CsLi$_{2}$BrCl$_{2}$ (Immm); r2SCAN+rVV10; density 3.24 g/cm3; ΔE vs. competing phases 36 meV atom⁻¹; E$_{coh}$ 3.42 eV/atom